DFT results

With learned potential, on a structure that it relaxed and DFT didn't, we obtain for the (001) face of AgHo2NiSb2 (#115) an adsorption energy of CH3 by a learned potential, on a structure that it relaxed and DFT didn't of -0.10 eV.